First-principles data

## La2Sb0.5Bi0.5 in I4/mmm, random alloy
r2SCAN+rVV10 results
formation energy: -1.0 eV/atom

## β-MgMoO4 in C2/m
r2SCAN results
formation energy: -2.5 eV/atom
experiment: formation enthalpy -341.2 kcal/mol (298 K, EMF)

## Ag₁.₅Cu₀.₅CdSiS₄ in Pmn2₁, disordered solid solution
r2SCAN results
formation energy: -0.6 eV/atom

## Ti₀.₅Sc₀.₅Rh₃ in Pm-3m, disordered solid solution
r2SCAN results
formation energy: -0.7 eV/atom

## CoAl0.733Ga0.267 in Pm-3m, random alloy
r2SCAN results
formation energy: -0.4 eV/atom